Calculated properties

Compound & Method & Result \\
\hline
WSe$_{2}$(0001) on a SrAgP(0001) substrate & r2SCAN+rVV10 with HSE06 band edges & valence-band offset (WSe$_{2}$ minus SrAgP) -1.28 eV; conduction-band offset (WSe$_{2}$ minus SrAgP) -0.808 eV \\
BiNbO$_{4}$(010) on a trigonal Si$_{3}$N$_{4}$(10-10) substrate & r2SCAN+rVV10 with HSE06 band edges & valence-band offset (BiNbO$_{4}$ minus Si$_{3}$N$_{4}$) -1.03 eV; conduction-band offset (BiNbO$_{4}$ minus Si$_{3}$N$_{4}$) -3.04 eV \\
R-3m Bi2Te2Se(0001) on F-43m InP(111)A, fit 2 & r2SCAN+rVV10 with HSE06 band edges & valence-band offset (Bi$_{2}$Te$_{2}$Se minus InP) -0.817 eV; conduction-band offset (Bi$_{2}$Te$_{2}$Se minus InP) -1.90 eV \\
Pnma CaH2(001) on P63/mmc MoTe2(0001) & r2SCAN+rVV10 with HSE06 band edges & valence-band offset (CaH$_{2}$ minus MoTe$_{2}$) -0.324 eV; conduction-band offset (CaH$_{2}$ minus MoTe$_{2}$) 2.60 eV \\
PbTe(100) on a Ba$_{5}$Sb$_{4}$(100) substrate & r2SCAN+rVV10 with HSE06 band edges & valence-band offset (PbTe minus Ba$_{5}$Sb$_{4}$) -0.184 eV; conduction-band offset (PbTe minus Ba$_{5}$Sb$_{4}$) -0.513 eV \\
cubic HfO$_{2}$(111) on a TaBO$_{4}$(100) substrate & r2SCAN+rVV10 with HSE06 band edges & valence-band offset (HfO$_{2}$ minus TaBO$_{4}$) 0.314 eV; conduction-band offset (HfO$_{2}$ minus TaBO$_{4}$) 0.452 eV \\
Fm-3m LaP(100) on I-42d AgAlSe2(101) & r2SCAN+rVV10 with HSE06 band edges & valence-band offset (LaP minus AgAlSe$_{2}$) 0.625 eV; conduction-band offset (LaP minus AgAlSe$_{2}$) -1.61 eV \\
CaF$_{2}$(110) on a Bi$_{2}$Te$_{2}$Se(0001) substrate, fit 2 & r2SCAN+rVV10 with HSE06 band edges & valence-band offset (CaF$_{2}$ minus Bi$_{2}$Te$_{2}$Se) -3.32 eV; conduction-band offset (CaF$_{2}$ minus Bi$_{2}$Te$_{2}$Se) 5.87 eV \\